{"formula": "MgO", "case": "(110) facet, d_slab = 10.5 Å", "xc": "PBE+D3(BJ)", "remark": "doubtful: it includes the strain energy of another functional's geometry", "surface energy [J/m²]": 2.67, "experiment": "MgO (Fm-3m): mean surface energy = 1 J/m² (298 K)"}
{"formula": "In2Ga3Al3N8", "sg": "No. 6", "case": "neutral Al-on-Ga antisite defect (Al_{Ga}) (site 1 of 3), 32 atoms per supercell, pure elements as reference", "xc": "PET-OMat-S (machine-learned potential)", "defect formation energy [eV]": -1.77}
{"formula": "Al5PAs4", "sg": "No. 44", "case": "(100) facet, d_slab = 4.0 Å", "xc": "PBEsol", "mean distance to the nearest neighbour [Å]": 2.366, "distance between the film's outermost nuclei [Å]": 2.616, "shortest distance between two atoms [Å]": 2.297}
{"formula": "beta1-Ni3Si", "case": "Mn atom occupying a Ni lattice site (Mn_{Ni}), sublattice concentration 1/24", "xc": "PBEsol", "substitution energy [eV]": 0.61}
{"formula": "Lu3GaO6", "sg": "No. 148", "case": "neutral Ga vacancy defect (Vac_{Ga}) (site 2 of 2), 40-atom host supercell", "xc": "r2SCAN", "mean outward shift of the defect site's first shell of neighbours [Å]": 0.169, "largest shift of a host atom [Å]": 0.185}
{"formula": "MoRu3", "sg": "No. 194", "case": "vanadium atom occupying a Mo lattice site, 16.7% V-doped", "xc": "r2SCAN", "lattice constant a [Å]": 5.451, "lattice constant c [Å]": 4.317, "mean distance from the doped site to its 12 nearest neighbours [Å]": 2.684, "change in volume per atom [%]": -0.606}
{"formula": "InGaScN3", "sg": "No. 4", "xc": "LDA", "hole mass (harmonic mean over directions) [m_e]": 3.543}
{"formula": "MoSi3C4", "sg": "Cm", "case": "neutral Si vacancy (site 3 of 6), 32-atom cell, from the pure elements", "xc": "PBE", "defect formation energy [eV]": 5.05}
{"formula": "Ga5AlPAs5", "sg": "No. 6", "case": "neutral Al-on-Ga antisite defect (Al_{Ga}) (site 2 of 5), 24 atoms per supercell, pure elements as reference", "xc": "PBE", "defect formation energy [eV]": -0.31}
{"formula": "InGaSb2", "sg": "P3m1", "case": "(11-20) surface, 6.7 Å film", "xc": "RPBE", "remark": "doubtful: it includes the strain energy of another functional's geometry", "surface energy [J/m²]": 0.22}
{"formula": "HfTi3N4", "sg": "No. 65", "xc": "PBE", "density of states within about 0.4 eV of the Fermi level [states/eV per atom]": 0.417}
{"formula": "MgZnO2", "sg": "R-3m", "case": "neutral Mg-on-Zn antisite, under +2.4% of biaxial strain in the (0001) plane ({111} on the underlying cubic axes), 28-atom cell", "xc": "PBEsol", "mean outward shift of the defect site's first shell of neighbours [Å]": -0.020, "largest shift of a host atom [Å]": 0.022}